r2SCAN+rVV10 gives the ligand transfer F* + Ga(CH3)3 → CH3* + GaF(CH3)2, which hands CH3 to a top Hf atom (originally bonded to 6 F) on HfF4(100) (surface area of 1.52 nm² per cell) a r(C-Hf) at the TS, bond formed of 2.24 Å, a r(Ga-F) at the TS, bond formed of 1.94 Å, a gallium-carbon distance in the transition-state geometry, for the bond that breaks of 2.79 Å, a fluorine-hafnium distance in the transition-state geometry, for the bond that breaks of 2.07 Å and a lower bound on the imaginary frequency of the transition state of 34 cm⁻¹.